Simulation summary

The (001) surface of FeCo3Ge [Cmcm] (5.9 Å film) was studied in DFT-PBEsol, where its DOS within ~0.2 eV of E_F equals 0.997 states/eV per atom, its spin polarisation in the vicinity of the Fermi level equals -45.61 % and its highest spin moment of any atom equals 2.863 μ_B.